Crystal, Case, Functional, Remark, Result
amorphous SiO₂ with 4.1 OH per 100 Å² of surface, "full inhibitor layer of phenylphosphonic acid (bound by PhPO3H2 + OH* → PC6H6O3* + H2O), 3.4 molecules per nm² in a 1.45 nm² surface cell", ωB97M-V//r2SCAN+rVV10, r2SCAN+rVV10 missed its lab check on layers' densities and losses; one patch of a glass that a learned potential made; the slab has a lower form, mean reaction energy per molecule -0.86 eV; reaction energy of putting back the most weakly held molecule -0.67 eV
reduced-density amorphous InGaZnO₄ (ρ = 5.24 g cm⁻³), "O atom (bonded to 2 In and 1 Zn; 3.51 Å from the defect) at an O vacancy (charge 0; the missing O was bonded to 1 In, 1 Ga and 1 Zn; nearest metals In at 1.4 Å, Ga at 1.4 Å, Zn at 2.6 Å, Zn at 3.4 Å and Zn at 3.5 Å)", LAK on r2SCAN geometries, such values missed their lab check; a learned potential made the glass, quadrupole coupling C_Q of ¹⁷O 4.15 MHz
bare Mo(110), "reaction Mo(NMe2)4 → Mo(NMe2)3* + NMe2* (Mo(NMe2)4 = tetrakis(dimethylamido)molybdenum) at a full inhibitor layer of (dimethylamino)trimethylsilane (bound by SiMe3(NMe2) → SiC5H14N* + ½ H2; 2.0 per nm²), 1.54 nm² cell, gas at 10 Pa", transition-state theory on optB88-vdW//r2SCAN+rVV10, "not checked against measurements; a structure isn't fully relaxed; from a constrained structure, not a true saddle; the inhibitors move aside, over an unknown barrier; the top may be a constrained point on the way into the layer; with estimated vibrations", log10 of the rate constant of the reaction from the adsorbed state in s⁻¹ (250 °C) -24.8
Ru(0001) with a quarter monolayer of atomic oxygen adsorbed at hcp hollows in a (2×2) arrangement, "surface Ru atom (bonded to H and 9 Ru, and to N and Si of the adsorbate; 1.1 Å below the adsorbate-free surface's top heavy atom; one of 2 alike) beside reacted trisilylamine (split into H4NSi3 (on O and Ru) and 5 × H (on Ru)), surface coverage 0.99 nm⁻²", r2SCAN on r2SCAN+rVV10 geometries, other products may be lower, "Bader charge of Ru (ground state) 0.03 e; Bader charge of Ru (with the core hole, counting its charge) -0.26 e"
isolated slab with 2 metal-atom layers built from bulk ferroelectric Pca21 HfO₂ in the (001) orientation, "polar axis ∥ c, 1×2 cell (52 Å²), 1 O²⁻ per cell adsorbed on the (+) face and as many removed from the (−) face, signs from as-cut P", r2SCAN+rVV10, "not checked against measurements; the film left that phase as it relaxed, and what it became depends on the search; the k-mesh can miss a band edge", ionisation energy (polarization's positive face) 8.19 eV; ionisation energy (polarization's negative face) 8.19 eV; electron affinity (polarization's positive face) 3.75 eV; electron affinity (polarization's negative face) 3.75 eV; calculated band gap (counting any surface states) 4.45 eV
c-Si, "complex formed by a substitutional nitrogen atom and a substitutional nitrogen atom, charge 0, D3d symmetry, local vibrational mode: the highest of 2, shared by the defect's N and N, 2-fold degenerate", PBEsol at r2SCAN's lattice, -, "harmonic wavenumber (64-site cell, one k-point) 671 cm-1"